DFT results

[optPBE-vdW] Al4PAs3 [Pm]: volume = 23.0 Å³/atom
[WC] CsTlIn2Br4 [P2/m] (remark: doubtful): mean electron mass = 0.39 m_e